Formula; Space group; Theory; Colour CIELAB (L*); Colour CIELAB (a*); Colour CIELAB (b*); Colour CIELAB (C*)
MgMn4Nb; F-43m; DFT (r2SCAN); 83; 1; 4; 4